With HSE, we obtain for γ-MnS (spin spiral with a rotation angle of 90°) (remark: doubtful: the result may have an error that comes from the set-up or the analysis) a calculated band gap of 2.2 eV.
Calculations on ScLuH₂Br₄ (P6̄m2, hexagonal) with DD-r2SCANH yield a calculated band gap of 4.5 eV.
Calculations on ilmenite SnCdO₃ with DD-RSH-CAM yield a calculated band gap of 3.6 eV. When it is measured, the band gap is 3.07 eV (ilmenite).
With HSE06+D3, we obtain for La₂GeCl₂ (R3̄m, rhombohedral) (+1.6% biaxial strain parallel to (0001)) a calculated band gap of 0.9 eV.